First-principles data

We ran rev-vdW-DF2 on the Langmuir–Hinshelwood step acac(a) + HCOOH(a) → Hacac(a) + HCOO(a) over Mo(111) (Hacac: acetylacetone (enol), acac: acetylacetonate) and found that its stretched O-H bond length in the TS geometry (bond breaking) is 1.16 Å, its transition-state O–H distance for the bond being formed is 1.30 Å, its modulus of the imaginary harmonic frequency of the transition structure on a rigid slab is 803 cm^-1, its q_Bader(ads) at the TS is -2.44 e and its ZPE difference between transition state and initial state is -0.09 eV.

When the surface reaction CH3OH_ads → CH3O_ads + H_ads on Rh(111) with 9.9 × 10¹⁴ cm⁻² of preadsorbed CO (1.01 nm² cell) is calculated with rev-vdW-DF2 (remark: the barrier may be too high, as the path starts above the reactants' lowest state), the stretched O-H bond length in the TS geometry (bond breaking) is 1.46 Å, the modulus of the imaginary harmonic frequency of the transition structure on a rigid slab is 803 cm^-1, the q_Bader(ads) at the TS is -0.10 e and the ZPE difference between transition state and initial state is -0.20 eV.